Task: estimate the HISS+SOC result for Ca3IrAl3Si2(10-10) (space group P-62m) (17.8 Å thick film).
Answer: E_vac − E_F 2.90 eV

Task: estimate the HISS result for Ba6O5F(010) (space group C2/m) (5.8 Å thick film).
Answer: E_vac − E_F 1.96 eV

Q: What does DFT-HSE06 give for CaRhBi(100) (space group Pnma) (10.9 Å thick film) (remark: doubtful: this k-mesh is coarse for a metal)?
A: The E_vac − E_F is 4.00 eV.

Q: What does DFT-r2SCAN give for Rh2Sb(100) (space group Pnma) (11.4 Å thick film)?
A: The E_vac − E_F is 4.42 eV.

Q: What does DFT-r2SCAN give for Y3CBi(10-10) (space group P63/mmc) (17.5 Å thick film)?
A: The E_vac − E_F is 3.46 eV.

Task: estimate the DFT-PBEsol result for Mg3PtPd(110) (space group Cmcm) (8.8 Å thick film).
Answer: E_vac − E_F 3.70 eV

Q: What does DFT (LDA) give for the (110) surface of L10 FeNi (space group P4/mmm) (7.0 Å film)?
A: The E_vac − E_F is 4.55 eV.

Q: What does PBEsol+U give for NaCrSe2(11-20) (space group R3m) (9.3 Å thick film)?
A: The E_vac − E_F is 4.52 eV.

Task: estimate the DFT-PBEsol result for the (010) surface of MnCo2 (space group Cmcm) (12.7 Å film).
Answer: E_vac − E_F 5.14 eV

Q: What does DFT-r2SCAN give for a (001) thin film of TiZnBi (approximately 14 Å in thickness, {001}-oriented in the parent tetragonal frame, arsenic in place of the outermost bismuth)?
A: The E_vac − E_F is 3.99 eV.

Task: estimate the BLYP result for Sr6AlSb2(10-10) (space group P-62m) (14.9 Å thick film).
Answer: E_vac − E_F 0.84 eV

Q: What does HSE12s give for the (110) surface of Li2PtAl (space group F-43m) (12.7 Å film)?
A: The E_vac − E_F is 3.87 eV.

Task: estimate the DFT-HSE06 result for BaAu3Si(100) (space group I4mm) (9.3 Å thick film).
Answer: E_vac − E_F 3.52 eV

Task: estimate the v2-sregTM result for the (11-20) surface of Pt3Ag (space group R-3m) (4.1 Å film).
Answer: E_vac − E_F 5.01 eV

Q: What does DFT-HSE06 give for Au6AgIn3(001) (space group P21/m) (10.1 Å thick film)?
A: The E_vac − E_F is 4.23 eV.

Task: estimate the DFT-HSE06 result for V5Sn(100) (space group Cmmm) (4.3 Å thick film).
Answer: E_vac − E_F 4.72 eV

Q: What does vdW-DF3-opt2 give for a (110) thin film of RhPt2Al3 (thickness ≈ 8 Å)?
A: The E_vac − E_F is 5.09 eV.

Q: What does DFT-r2SCAN give for Ti4Ru5Al(101) (space group P4/mmm) (6.0 Å thick film)?
A: The E_vac − E_F is 3.56 eV.

Task: estimate the rev-vdW-DF2 result for TiNbSi4(110) (space group F222) (8.3 Å thick film).
Answer: E_vac − E_F 4.44 eV

Q: What does DFT-PBEsol give for β-TiCu4(001) (12.8 Å thick film)?
A: The E_vac − E_F is 4.88 eV.

Task: estimate the DFT-HSE06 result for Sc2Zr3N4(10-10) (space group P-3m1) (8.3 Å thick film).
Answer: E_vac − E_F 3.53 eV

Task: estimate the MGGAC result for the (101) surface of Hf2Au3 (space group P4/nmm) (10.2 Å film).
Answer: E_vac − E_F 3.91 eV

Q: What does DFT-PBEsol give for CaLaSi2(001) (space group Cmcm) (16.4 Å thick film)?
A: The E_vac − E_F is 3.80 eV.

Q: What does rVV10 give for a sheet of IrCo3Te8 (space group C2/m) (2 layers)?
A: The E_vac − E_F is 4.95 eV.